Relaxed structures from a DFT study of Cd on Ga's site at the threading screw (c-type) dislocation in GaN (P63mc)

They can include metastable forms and reference structures, such as a clean host or a free molecule. Learned potentials proposed many of the starting structures, and made any amorphous part.

The defect in the dipole's cell (CdGa335N336, charge -1), relaxed in r2SCAN:
672
Lattice="17.5781 -19.2567 2.5678 20.6375 19.2567 -2.5087 0 0 10.3674" pbc="T T T"
N 15.407 13.254 -1.385
N 16.979 10.516 -1.337
N 23.315 10.565 -1.299
N 24.898 13.33 -1.287
N 20.143 10.551 -1.239
N 18.553 13.31 -1.182
N 21.725 13.325 -1.155
N 23.296 16.094 -0.985
Ga 13.75 8.692 -0.92
Ga 26.522 8.73 -0.883
N 20.126 16.085 -0.939
Ga 15.357 11.429 -0.797
Ga 15.344 5.945 -0.659
Ga 24.92 5.991 -0.674
Ga 16.946 8.693 -0.681
Ga 23.329 8.73 -0.663
Ga 24.926 11.477 -0.728
Ga 20.136 8.717 -0.594
Ga 18.536 11.458 -0.615
Ga 21.731 11.472 -0.592
Ga 16.933 14.21 -0.571
Ga 18.542 5.959 -0.507
Ga 21.732 5.979 -0.509
Ga 20.126 14.214 -0.454
Ga 23.321 14.223 -0.504
Ga 16.952 3.211 -0.327
Ga 20.143 3.224 -0.277
Ga 23.324 3.244 -0.342
N 4.246 3.238 -0.248
Ga 18.521 16.958 -0.23
Ga 21.705 16.965 -0.217
Ga 12.196 0.461 0.021
Ga 15.383 0.466 -0.008
Ga 18.566 0.47 0.004
Ga 21.735 0.484 0.011
Ga 24.876 0.513 -0.011
N 32.8 3.21 0.014
N 7.493 3.227 0.059
N 9.261 0.386 0.235
Ga 2.628 2.287 0.236
Ga 23.358 -2.264 0.374
Ga 5.825 2.285 0.355
Ga 34.448 2.258 0.394
Ga 13.824 -2.283 0.482
N 9.051 5.945 0.499
N 31.23 5.971 0.481
Ga 26.516 -2.265 0.581
Ga 31.234 2.239 0.664
N 29.569 3.225 0.651
N 10.62 8.698 0.689
N 29.657 8.735 0.74
Ga 24.978 -5.025 0.757
N 8.948 -3.145 0.779
N 10.737 3.21 0.807
N 7.431 -5.924 0.923
Ga 12.244 -5.023 0.91
Ga 10.634 -2.243 0.94
Ga 9.048 2.383 0.873
Ga 7.392 5.03 0.872
Ga 32.867 5.013 0.859
N 28.062 5.975 0.935
N 12.221 5.939 0.969
N 13.794 8.69 1.036
Ga 10.651 -7.77 1.145
Ga 28.129 -5.021 1.145
N 31.54 -3.277 1.132
Ga 8.987 7.777 1.144
N 26.485 8.737 1.072
N 15.398 11.428 1.157
N 24.9 11.499 1.228
N 5.815 -3.164 1.319
N 26.465 3.211 1.338
Ga 29.713 5.027 1.321
N 15.371 5.915 1.298
N 24.892 5.972 1.28
N 16.966 8.68 1.273
N 23.31 8.728 1.29
N 18.555 11.463 1.339
Ga 29.74 -7.794 1.432
Ga 9.064 -4.984 1.366
Cd 29.673 -2.125 1.351
N 13.798 3.133 1.437
Ga 10.582 5.021 1.389
N 18.551 5.93 1.448
N 21.726 5.952 1.445
N 20.137 8.707 1.359
N 21.726 11.483 1.361
N 16.984 14.225 1.386
Ga 7.479 -7.77 1.502
N 34.547 -3.167 1.534
Ga 12.164 7.784 1.532
N 20.141 14.238 1.501
N 23.311 14.254 1.451
N 16.97 3.163 1.631
N 23.323 3.191 1.615
Ga 28.115 7.807 1.55
Ga 13.758 10.534 1.642
Ga 31.353 -5.062 1.685
N 7.161 -0.372 1.666
N 28.216 0.458 1.748
N 20.149 3.179 1.679
Ga 26.523 10.569 1.72
N 18.563 16.998 1.723
N 21.719 17.003 1.737
Ga 5.877 -5.031 1.789
N 4.162 -0.39 1.81
Ga 26.518 5.078 1.82
Ga 15.347 7.779 1.838
Ga 15.376 13.251 1.842
Ga 7.396 -2.253 1.892
N 1.021 -0.408 1.861
N 32.853 -0.362 1.89
N 36.062 -0.407 1.932
N 15.412 0.393 1.948
Ga 28.095 2.357 1.858
Ga 13.751 5.025 1.867
Ga 24.926 7.82 1.852
Ga 16.953 10.522 1.895
Ga 23.332 10.564 1.931
Ga 24.929 13.32 1.941
N 12.25 0.288 1.976
N 18.586 0.418 1.959
N 21.77 0.428 1.968
N 24.969 0.427 1.95
Ga 18.545 7.788 1.999
Ga 21.737 7.807 2.004
Ga 20.139 10.548 1.992
Ga 18.542 13.288 2.046
N 29.536 -0.106 2.142
Ga 12.228 2.217 2.054
Ga 16.949 5.039 2.097
Ga 23.334 5.065 2.086
Ga 21.733 13.304 2.074
Ga 4.249 -2.279 2.193
Ga 32.892 -2.306 2.158
N 2.618 2.351 2.192
Ga 20.144 5.051 2.164
Ga 23.323 16.058 2.243
N 15.392 -16.03 2.314
N 18.607 -16.024 2.256
N 17.015 -2.337 2.277
N 20.206 -2.326 2.257
N 23.412 -2.318 2.334
Ga 8.804 0.343 2.311
Ga 15.38 2.286 2.317
Ga 24.934 2.323 2.284
N 5.803 2.378 2.305
Ga 20.131 16.043 2.29
N 13.836 -2.362 2.434
Ga 18.563 2.299 2.396
Ga 21.75 2.31 2.395
N 34.445 2.348 2.354
N 17 -13.29 2.507
N 20.211 -13.286 2.511
N 18.614 -5.072 2.481
N 21.814 -5.063 2.524
N 18.608 -10.549 2.606
N 17.011 -7.813 2.629
N 20.214 -7.808 2.612
N 15.419 -5.08 2.584
N 26.664 -2.321 2.565
Ga 2.597 0.461 2.594
Ga 5.714 0.473 2.588
N 13.788 -13.292 2.66
N 23.424 -13.293 2.69
N 15.403 -10.553 2.687
N 21.815 -10.548 2.68
N 23.416 -7.801 2.744
N 25.017 -5.047 2.716
Ga 17.006 -0.454 2.699
Ga 20.184 -0.445 2.699
Ga 23.376 -0.429 2.723
Ga 26.593 -0.412 2.734
Ga 34.463 0.439 2.697
Ga 37.647 0.453 2.675
Ga 31.34 0.602 2.707
N 31.242 2.491 2.656
Ga 17.009 -16.976 2.808
N 13.813 -7.815 2.797
Ga 13.845 -0.46 2.753
N 8.963 2.268 2.829
N 7.421 5.057 2.825
N 32.856 5.1 2.813
N 25.016 -10.555 2.91
N 12.201 -10.536 2.914
N 12.233 -5.09 2.862
N 10.68 -2.422 2.9
N 26.607 -7.801 3.021
Ga 18.618 -3.202 2.974
Ga 21.809 -3.189 3.006
Ga 4.199 3.211 2.978
Ga 15.414 -14.231 3.132
Ga 18.605 -14.223 3.063
Ga 21.791 -14.222 3.148
N 10.611 -7.769 3.102
N 28.22 -5.048 3.116
Ga 15.444 -3.211 3.066
Ga 10.716 -0.535 3.107
N 9.032 7.761 3.102
Ga 17.016 -11.473 3.239
Ga 20.202 -11.466 3.239
Ga 17.03 -5.961 3.202
Ga 20.214 -5.951 3.175
Ga 25.027 -3.159 3.165
Ga 32.887 3.22 3.242
Ga 15.432 -8.721 3.343
Ga 18.616 -8.713 3.254
Ga 21.802 -8.706 3.316
Ga 23.402 -5.938 3.295
N 9.011 -4.99 3.327
Ga 7.375 3.177 3.272
N 29.632 5.054 3.281
Ga 13.827 -11.473 3.392
Ga 23.385 -11.469 3.399
N 29.791 -7.806 3.39
Ga 13.855 -5.974 3.385
Ga 12.303 -3.24 3.365
N 10.627 4.967 3.351
Ga 24.98 -8.71 3.527
N 7.435 -7.752 3.459
N 12.206 7.746 3.49
N 28.068 7.806 3.507
Ga 12.24 -8.705 3.573
Ga 26.575 -5.941 3.577
N 31.435 -5.093 3.64
N 29.996 -2.42 3.603
N 13.797 10.519 3.598
Ga 10.651 -11.467 3.686
Ga 10.656 -5.933 3.729
N 5.846 -4.979 3.747
Ga 28.279 -3.21 3.688
Ga 8.979 5.923 3.724
Ga 31.292 5.952 3.707
N 26.488 10.57 3.676
N 27.955 2.3 3.812
N 13.796 4.982 3.824
N 26.456 5.063 3.775
N 15.38 7.758 3.794
N 24.893 7.813 3.806
N 16.973 10.527 3.848
N 15.394 13.289 3.794
Ga 9.065 -8.694 3.905
Ga 28.155 -8.713 3.856
N 7.43 -2.172 3.851
Ga 29.641 3.224 3.887
Ga 10.575 8.697 3.915
N 20.141 10.552 3.945
N 23.313 10.567 3.885
N 24.897 13.331 3.897
Ga 29.764 -5.966 4.011
Ga 9.08 -3.165 3.983
N 12.241 2.174 3.999
Ga 10.565 3.136 4
N 23.303 5.045 4.039
N 18.556 7.776 3.952
N 21.725 7.797 3.957
Ga 29.704 8.723 3.967
N 18.55 13.312 4.001
N 21.723 13.325 4.029
N 33.018 -2.253 4.113
N 4.257 -2.232 4.148
Ga 29.742 -0.653 4.15
N 16.967 5.009 4.052
N 20.14 5.027 4.117
Ga 7.479 -5.929 4.15
N 24.872 2.291 4.235
Ga 12.154 5.929 4.197
Ga 28.107 5.979 4.164
N 20.119 16.084 4.246
N 23.294 16.094 4.199
N 15.382 2.245 4.271
N 21.725 2.277 4.348
Ga 13.752 8.695 4.264
Ga 26.521 8.732 4.301
Ga 31.423 -3.299 4.418
N 18.557 2.264 4.35
Ga 15.35 11.448 4.384
Ga 5.896 -3.176 4.544
N 2.644 0.501 4.547
N 5.848 0.534 4.52
Ga 15.344 5.947 4.525
Ga 24.918 5.996 4.511
Ga 16.943 8.699 4.502
Ga 23.327 8.732 4.521
Ga 24.925 11.479 4.456
N 37.675 0.494 4.629
Ga 26.501 3.271 4.576
Ga 20.135 8.718 4.59
Ga 18.536 11.46 4.57
Ga 21.73 11.472 4.592
Ga 16.934 14.21 4.62
N 13.776 -0.509 4.709
N 16.976 -0.491 4.653
N 20.157 -0.482 4.653
N 23.312 -0.476 4.676
N 26.401 -0.476 4.698
N 31.333 0.467 4.671
N 34.502 0.49 4.652
Ga 13.743 3.198 4.66
Ga 18.541 5.962 4.676
Ga 21.731 5.98 4.675
Ga 20.125 14.214 4.731
Ga 23.32 14.223 4.68
N 17.006 -16.915 4.765
Ga 34.534 -3.226 4.753
Ga 23.323 3.246 4.842
N 18.599 -3.227 4.929
Ga 7.504 -0.404 4.905
Ga 28.003 0.522 4.931
N 4.247 3.238 4.935
Ga 16.953 3.211 4.857
Ga 20.143 3.224 4.907
N 18.604 -14.175 5.017
N 15.393 -3.232 5.022
N 21.803 -3.223 4.962
Ga 4.255 -0.45 5.044
Ga 18.514 16.956 4.955
Ga 21.702 16.965 4.967
N 15.407 -14.178 5.087
N 21.8 -14.169 5.101
N 20.213 -5.965 5.13
N 25.015 -3.22 5.125
Ga 1.054 -0.461 5.089
Ga 32.893 -0.495 5.087
N 10.463 -0.407 5.088
N 17.007 -11.442 5.193
N 20.209 -11.439 5.192
N 18.611 -8.704 5.208
N 17.007 -5.966 5.156
Ga 36.084 -0.473 5.156
Ga 12.197 0.461 5.204
Ga 15.384 0.466 5.176
Ga 18.568 0.47 5.187
Ga 21.739 0.483 5.195
Ga 24.883 0.515 5.171
N 7.493 3.226 5.243
N 32.823 3.226 5.202
N 13.808 -11.434 5.346
N 15.407 -8.702 5.297
N 21.816 -8.706 5.27
N 13.797 -5.961 5.341
N 23.421 -5.966 5.252
N 12.167 -3.205 5.329
N 23.41 -11.453 5.352
N 9.262 0.386 5.419
Ga 2.63 2.287 5.42
Ga 15.414 -16.061 5.539
Ga 18.599 -16.051 5.483
N 12.201 -8.697 5.53
N 25.015 -8.725 5.482
N 26.618 -5.973 5.534
Ga 17.009 -2.284 5.505
Ga 20.197 -2.279 5.483
Ga 5.825 2.284 5.539
N 10.609 -11.454 5.643
Ga 23.387 -2.266 5.551
Ga 34.46 2.26 5.578
Ga 17.012 -13.303 5.735
Ga 20.193 -13.296 5.74
N 10.592 -5.932 5.689
Ga 18.614 -5.035 5.71
N 28.241 -3.194 5.663
Ga 13.826 -2.283 5.666
N 9.05 5.942 5.683
N 31.233 5.97 5.666
Ga 18.609 -10.544 5.836
N 28.203 -8.735 5.814
Ga 20.207 -7.787 5.841
Ga 15.428 -5.038 5.814
Ga 21.803 -5.029 5.752
Ga 26.567 -2.245 5.773
Ga 31.265 2.23 5.828
N 29.593 3.211 5.837
Ga 13.837 -13.293 5.888
Ga 23.376 -13.304 5.916
Ga 15.427 -10.544 5.916
Ga 21.794 -10.543 5.909
N 9.021 -8.694 5.862
Ga 17.021 -7.79 5.86
Ga 24.988 -5.019 5.945
N 10.619 8.692 5.871
N 29.658 8.733 5.924
Ga 13.835 -7.79 6.027
Ga 23.394 -7.786 5.972
N 29.808 -5.968 5.967
N 8.948 -3.145 5.963
N 10.737 3.209 5.991
Ga 32.873 5.018 6.043
Ga 24.979 -10.557 6.136
Ga 12.24 -10.542 6.141
N 7.431 -5.923 6.107
Ga 12.245 -5.022 6.093
Ga 10.634 -2.243 6.123
Ga 9.048 2.382 6.056
Ga 7.392 5.028 6.055
N 28.067 5.967 6.119
Ga 26.57 -7.79 6.246
N 12.221 5.937 6.153
N 13.794 8.687 6.219
Ga 10.652 -7.768 6.328
Ga 28.156 -5.027 6.331
Ga 8.985 7.774 6.327
N 26.487 8.734 6.256
N 15.396 11.428 6.336
N 31.408 -3.179 6.355
N 24.9 11.498 6.412
Ga 9.064 -4.983 6.55
N 5.814 -3.163 6.503
N 26.493 3.18 6.533
Ga 29.716 5.016 6.502
N 15.372 5.914 6.482
N 24.901 5.96 6.466
N 16.966 8.68 6.455
N 20.138 8.707 6.543
N 23.313 8.724 6.475
N 18.554 11.464 6.524
N 21.726 11.482 6.545
Ga 29.744 -7.792 6.619
N 13.799 3.133 6.621
Ga 10.582 5.02 6.572
N 18.552 5.93 6.631
N 21.729 5.95 6.629
N 16.976 14.227 6.574
N 23.31 14.253 6.635
Ga 7.478 -7.769 6.686
N 34.53 -3.172 6.71
Ga 29.741 -2.227 6.698
Ga 12.164 7.782 6.716
Ga 28.116 7.802 6.733
N 20.139 14.238 6.684
N 16.971 3.163 6.814
N 23.329 3.187 6.799
Ga 13.758 10.53 6.826
Ga 31.336 -5.045 6.865
N 7.161 -0.372 6.85
N 28.233 0.355 6.921
N 20.151 3.179 6.863
Ga 26.523 10.567 6.904
N 18.549 16.996 6.906
N 21.714 17.003 6.92
Ga 5.876 -5.03 6.973
N 1.021 -0.409 7.045
N 4.162 -0.391 6.994
Ga 28.13 2.293 7.032
Ga 26.53 5.059 7.004
Ga 15.347 7.778 7.022
Ga 24.93 7.813 7.036
Ga 15.371 13.246 7.033
Ga 7.396 -2.253 7.076
N 32.875 -0.371 7.059
N 36.064 -0.41 7.116
N 15.412 0.393 7.131
N 18.586 0.418 7.143
N 24.974 0.416 7.136
Ga 13.751 5.024 7.051
Ga 16.953 10.521 7.078
Ga 23.333 10.562 7.115
Ga 24.928 13.319 7.125
N 29.524 -0.297 7.24
N 12.25 0.287 7.16
N 21.771 0.426 7.152
Ga 12.228 2.217 7.237
Ga 18.546 7.788 7.182
Ga 21.738 7.806 7.188
Ga 20.139 10.548 7.176
Ga 18.538 13.29 7.231
Ga 32.906 -2.292 7.343
Ga 16.95 5.039 7.281
Ga 20.146 5.05 7.347
Ga 23.338 5.061 7.27
Ga 21.731 13.304 7.258
N 18.61 -16.023 7.439
Ga 4.247 -2.279 7.377
N 20.203 -2.326 7.439
N 2.617 2.35 7.376
Ga 23.32 16.058 7.426
N 15.4 -16.026 7.497
N 17.014 -2.337 7.46
N 23.402 -2.323 7.509
Ga 8.804 0.342 7.494
Ga 15.38 2.286 7.501
Ga 24.94 2.313 7.466
N 34.444 2.341 7.539
N 5.803 2.378 7.488
Ga 20.124 16.044 7.473
N 13.836 -2.362 7.617
Ga 18.564 2.299 7.58
Ga 21.752 2.309 7.578
N 17.002 -13.288 7.69
N 20.211 -13.286 7.695
N 18.613 -5.072 7.664
N 21.811 -5.066 7.707
N 26.622 -2.341 7.744
N 13.794 -13.286 7.845
N 18.608 -10.549 7.789
N 17.011 -7.813 7.813
N 20.212 -7.809 7.795
N 15.419 -5.08 7.767
Ga 2.596 0.461 7.778
Ga 5.714 0.473 7.771
N 31.231 2.419 7.826
N 23.423 -13.295 7.873
N 15.404 -10.55 7.871
N 21.814 -10.55 7.863
N 23.412 -7.808 7.927
N 25.01 -5.061 7.901
Ga 13.845 -0.46 7.936
Ga 17.005 -0.454 7.882
Ga 20.183 -0.446 7.883
Ga 23.373 -0.434 7.906
Ga 26.581 -0.432 7.937
Ga 34.47 0.437 7.886
Ga 31.356 0.536 7.882
Ga 37.648 0.451 7.859
Ga 17.014 -16.975 7.992
N 13.813 -7.815 7.981
N 12.233 -5.09 8.046
N 8.962 2.267 8.012
N 7.42 5.055 8.009
N 32.848 5.078 7.999
N 25.013 -10.563 8.092
N 12.201 -10.535 8.098
N 10.679 -2.422 8.083
Ga 18.606 -14.223 8.246
N 26.598 -7.821 8.2
Ga 15.444 -3.211 8.25
Ga 18.615 -3.202 8.158
Ga 21.8 -3.191 8.188
Ga 4.199 3.21 8.162
Ga 15.416 -14.229 8.315
Ga 21.791 -14.223 8.331
N 10.611 -7.77 8.286
N 28.203 -5.12 8.271
Ga 10.716 -0.536 8.291
N 9.03 7.758 8.286
Ga 17.016 -11.472 8.423
Ga 20.201 -11.467 8.422
Ga 18.615 -8.713 8.438
Ga 17.029 -5.961 8.386
Ga 20.211 -5.953 8.359
Ga 24.99 -3.173 8.353
Ga 32.868 3.192 8.418
Ga 15.432 -8.72 8.527
Ga 21.798 -8.709 8.5
Ga 23.394 -5.946 8.48
N 9.011 -4.99 8.511
Ga 12.302 -3.241 8.549
Ga 7.375 3.176 8.455
N 10.626 4.965 8.534
N 29.633 5.038 8.463
Ga 13.828 -11.47 8.576
Ga 23.382 -11.473 8.582
N 7.434 -7.753 8.643
N 29.789 -7.816 8.576
Ga 13.854 -5.974 8.569
Ga 24.973 -8.721 8.71
N 29.92 -2.518 8.658
N 12.205 7.742 8.674
N 28.069 7.8 8.69
Ga 12.24 -8.705 8.757
Ga 26.56 -5.971 8.769
N 31.423 -5.111 8.808
Ga 28.153 -3.28 8.81
N 13.794 10.514 8.782
Ga 10.651 -11.468 8.87
Ga 10.656 -5.934 8.913
N 5.846 -4.979 8.931
Ga 8.978 5.921 8.907
Ga 31.29 5.944 8.891
N 26.489 10.567 8.859
Ga 28.151 -8.721 9.04
N 7.429 -2.172 9.035
N 27.957 2.253 8.989
N 13.796 4.98 9.008
N 26.461 5.05 8.958
N 15.379 7.755 8.978
N 24.896 7.808 8.989
Ga 9.064 -8.695 9.089
Ga 29.628 3.21 9.07
N 18.559 7.772 9.135
N 21.727 7.796 9.141
Ga 10.574 8.693 9.099
Ga 29.75 -5.977 9.202
Ga 9.079 -3.165 9.167
N 12.241 2.174 9.182
Ga 10.564 3.135 9.184
N 16.967 5.008 9.235
N 23.305 5.042 9.222
Ga 29.704 8.72 9.151
Ga 7.478 -5.93 9.334
N 32.995 -2.252 9.28
N 4.255 -2.232 9.332
Ga 29.702 -0.73 9.286
N 20.141 5.025 9.3
Ga 28.108 5.973 9.348
N 24.869 2.285 9.416
Ga 12.154 5.927 9.38
N 15.382 2.244 9.454
N 18.557 2.264 9.534
N 21.725 2.277 9.532
Ga 31.41 -3.327 9.589
Ga 5.895 -3.176 9.728
N 2.642 0.501 9.731
N 5.846 0.534 9.704
N 16.974 -0.491 9.837
N 20.153 -0.482 9.837
N 31.288 0.404 9.831
N 34.485 0.483 9.841
N 37.668 0.492 9.813
Ga 13.742 3.197 9.844
Ga 26.503 3.256 9.75
N 17.004 -16.917 9.95
Ga 34.513 -3.223 9.947
N 13.775 -0.51 9.893
N 23.305 -0.478 9.858
N 26.394 -0.483 9.894
N 18.592 -3.228 10.113
N 21.784 -3.226 10.144
Ga 7.503 -0.404 10.089
Ga 28.011 0.498 10.142
N 18.603 -14.176 10.201
N 15.39 -3.233 10.206
Ga 4.253 -0.449 10.228
N 15.404 -14.181 10.271
N 21.798 -14.171 10.285
N 17.004 -5.968 10.34
N 20.208 -5.967 10.314
N 24.956 -3.228 10.307
Ga 1.05 -0.461 10.273
Ga 32.872 -0.504 10.284
Ga 36.075 -0.475 10.342
N 10.463 -0.407 10.272
N 17.005 -11.444 10.377
N 20.207 -11.441 10.375
N 18.609 -8.705 10.391
N 23.41 -5.973 10.436
N 23.406 -11.458 10.536
N 13.804 -11.443 10.531
N 15.405 -8.705 10.481
N 21.812 -8.71 10.454
N 13.796 -5.963 10.525
N 12.166 -3.206 10.513
Ga 15.411 -16.063 10.724
Ga 18.597 -16.052 10.667
N 12.2 -8.7 10.714
N 25.006 -8.738 10.666
N 26.594 -6.005 10.724
N 28.054 -3.302 10.693
Ga 17.005 -2.284 10.689
Ga 20.186 -2.279 10.668
N 10.608 -11.461 10.827
Ga 17.009 -13.305 10.919
Ga 20.192 -13.298 10.924
N 10.591 -5.934 10.872
Ga 18.611 -5.036 10.894
Ga 21.797 -5.031 10.935
Ga 18.607 -10.546 11.019
N 9.021 -8.697 11.045
N 28.198 -8.743 10.998
Ga 17.019 -7.792 11.044
Ga 20.205 -7.789 11.025
Ga 15.427 -5.039 10.998
Ga 13.83 -13.304 11.071
Ga 23.374 -13.307 11.1
Ga 15.424 -10.548 11.1
Ga 21.792 -10.545 11.093
Ga 13.834 -7.792 11.211
Ga 23.391 -7.79 11.156
N 29.791 -5.969 11.159
Ga 24.976 -10.564 11.321
Ga 12.239 -10.546 11.325
Ga 26.561 -7.805 11.432
